Pb2LaTaO6 (R-3) by HSE06 (remark: doubtful: two programs disagree under PBEsol) => ⟨d⟩ from the Pb site to its 3 NNs 2.518 Å
Y2Co2CPb2 (C2/m) by PBEsol => ⟨d⟩ from the Pb site to its 3 NNs 2.623 Å